Simulation summary

compound, symmetry, method, result
trigonal Li2TiPdAg10B4, "P3m1, no. 156", DFT (r2SCAN), total magnetic moment per atom 0.00 Bohr magnetons per atom
Al2MoO6, P42/mnm, DFT (r2SCAN), volumetric mass density 4.73 g cm⁻³; ΔE vs. competing phases 60 meV/atom; energy of cohesion 6.03 eV atom⁻¹